formula, space group, system, method, remark, formation energy [eV]
wurtzite CdTe, P63mc, "neutral Cd vacancy, 36-atom cell, Te-rich", SevenNet-l3i5 (machine-learned potential), -, 0.4
Cu7 Ni1, Fm3̄m, "neutral Cu monovacancy (V_Cu) (next to 12 Cu), 32-atom cell, Ni-rich", SCAN, doubtful: it includes the strain energy of another functional's geometry, 1.2
La1 Pt3 Si1, Pm, "neutral La monovacancy (V_La), 30-atom cell, from the pure elements", DFT (r2SCAN), -, 4.5
hcp Hf, -, "neutral interstitial H (Hᵢ), 36-atom cell, from the pure elements", DFT (PBEsol), -, -0.5
ordered Sc₀.₅In₀.₅N, P4/mmm, "neutral In-on-Sc antisite defect (In_Sc), 32-atom cell, from the pure elements", MACE-MPA-0 (machine-learned potential), -, 4.3
Ga2Al2P3As, Pm, "neutral Al-on-Ga antisite (site 4 of 4), 32-atom cell, from the pure elements", PET-OMAD-S (machine-learned potential), -, -0.3
tellurantimony (Sb₂Te₃), -, "neutral Te monovacancy (V_Te) (6-fold site), 35-atom cell, Sb-rich", optB88-vdW, doubtful: it includes the strain energy of another functional's geometry, 1.3
B-type Sc₂O₃, -, "neutral O monovacancy (V_O) (site 1 of 5), 45-atom cell, Sc-rich", DFT (r2SCAN), -, 0.3
ordered Ga₀.₈Al₀.₂P₀.₂Sb₀.₈, Cm, "neutral interstitial F (Fᵢ), 30-atom cell, from the pure elements", DFT (LDA), doubtful: it includes the strain energy of another functional's geometry, -3.5
Li6SiWS8, P-42m, "neutral Li vacancy (site 2 of 3), 32-atom cell, from the pure elements", DFT (PBE), -, 2.7
ordered In₀.₅Ga₀.₅AlO₃, R3, "neutral O monovacancy (V_O) (3-fold site), 40-atom cell, from the pure elements", MACE-MPA-0 (machine-learned potential), -, 5.5
B2NP, R3m, "neutral N vacancy, 28-atom cell, from the pure elements", DFT (LDA), doubtful, 2.6